First-principles data

Task: estimate the PET-OMat, harmonic, on a structure that the potential relaxed and DFT didn't result for tetragonal Sn$_2$ZnAgTa$_2$TiGe (I4, #79).
Answer: lowest optical phonon at Γ (negative if imaginary) by a learned potential 20 cm⁻¹, highest phonon at Γ without the LO shift by a learned potential 288 cm⁻¹, lowest phonon among the waves that double the cell (negative if imaginary) by a learned potential 9 cm⁻¹, most imaginary phonon (negative, or 0 if there is none) by a learned potential 0 cm⁻¹, top of the phonon spectrum by a learned potential 289 cm⁻¹ and mean phonon frequency by a learned potential 140 cm⁻¹

Q: What does r²SCAN give for orthorhombic Ir$_3$Mn$_5$ (Pbam, #55)?
A: The magnetic moment is 0.45 μB/atom.

Q: What does r²SCAN give for orthorhombic V$_2$LaLiO$_6$(100) (Cmmm, #65)?
A: The surface energy is 1.08 J/m2.

Task: estimate the r2SCAN+rVV10 result for half-Heusler CoVSb(111).
Answer: surface energy 1.68 J/m2

Q: What does r2SCAN+rVV10 give for trigonal GeV$_3$OS$_4$ (P3, #143)?
A: The largest atomic moment is 2.11 μB, the magnetisation is 0.01 T, the size of the spin polarisation at Fermi level is 3 % and the lead of parallel spins over the best other order is -87 meV per magnetic atom.

Q: What does r2SCAN+rVV10 give for LaSi3As5 (P1)?
A: The formation energy is -0.38 eV/atom.

Q: What does GGA-PBEsol give for monoclinic FeCaAs$_2$ (P2$_1$/m, #11)?
A: The shear modulus is 46 GPa and the Young's modulus is 112 GPa.

Task: estimate the r2SCAN+rVV10 result for Ti2OSe2 (P-3m1) (remark: the magnetic order is undecided).
Answer: largest atomic moment 0.78 μB, magnetisation 0.00 T, size of the spin polarisation at Fermi level 0.00 % and lead of parallel spins over the best other order -1 meV per magnetic atom

Task: estimate the r²SCAN result for the (001) surface of K3LiGe2Si2 (Pnma).
Answer: ionization potential 2.40 eV

Q: What does r2SCAN with independent particles and G0W0's gap give for tetragonal AlGaCdS$_4$ (I-4, #82) (gap: G0W0, wavelength: 589, thickness: 500)?
A: The spread of the onset of absorption between polarisations is 0.02 eV, the absorption coefficient at 589 nm is 0.00 per μm, the limiting solar efficiency of a film 500 nm thick is 0.0 %, the electronic permittivity by independent particles is 4.72 and the Abbe number is 23.0.

Q: What does r²SCAN give for hexagonal V$_2$GeN (P6$_3$/mmc, #194)?
A: The bulk modulus is 160 GPa.

Q: What does r2SCAN+U+rVV10 give for tetragonal Co$_2$O$_3$ (I-4m2, #119)?
A: The magnetic moment is 0.00 μB/atom.

Q: What does r2SCAN with spin-orbit coupling give for HgGa6GeAs8 (F-43m)?
A: The inversion energy by r2SCAN (negative if inverted) is -0.84 eV.

Q: What does r2SCAN+rVV10 give for tetragonal AgP$_3$ (I-42d, #122) (non-spin-polarized)?
A: The volume is 19.3 Å³/atom.

Task: estimate the r²SCAN result for orthorhombic MoZnBa$_2$O$_6$ (Pmc2$_1$, #26).
Answer: magnetic moment 0.00 μB/atom

Q: What does r2SCAN+rVV10 give for orthorhombic In$_2$FeSiSe$_6$ (P2$_1$2$_1$2, #18)?
A: The volume is 26.5 Å³/atom.

Task: estimate the r2SCAN+rVV10 result for Th5CdAs2Se2 (R-3m).
Answer: density 9.54 g/cm³, energy above competing phases 89 meV/atom, cohesive energy 5.76 eV/atom and states at Fermi level 0.67 per eV per atom

Task: estimate the r²SCAN result for orthorhombic In$_2$AuZr$_2$ (Fdd2, #43).
Answer: magnetic moment 0.00 μB/atom

Q: What does r²SCAN give for hexagonal Mo$_2$WC$_3$ (P-62m, #189)?
A: The bulk modulus is 377 GPa.

Q: What does r²SCAN give for CaPb(AsO4)2 (I-4m2)?
A: The shear modulus is 49 GPa and the Young's modulus is 128 GPa.

Q: What does r2SCAN+rVV10 give for triclinic NiKC$_{13}$NF$_4$ (P1, #1)?
A: The bulk modulus is 80 GPa.

Q: What does a learned potential, on a structure that the potential relaxed and DFT didn't give for PdIn2Se4 (Cmc21)?
A: The volume by a learned potential, on a structure that it relaxed and DFT didn't is 28.61 Å³ per atom, the formation energy by a learned potential, on a structure that it relaxed and DFT didn't is -0.424 eV per atom and the energy above rivals by a learned potential, on a structure that it relaxed and DFT didn't is 171 meV per atom.

Task: estimate the r²SCAN result for rhombohedral SbTeO$_3$I (R32, #155).
Answer: magnetic moment 0.00 μB/atom

Task: estimate the r²SCAN result for orthorhombic Ru$_2$BaO$_5$ (Cmmm, #65).
Answer: largest atomic moment 0.82 μB, magnetisation 0.00 T and lead of parallel spins over the best other order -117 meV per magnetic atom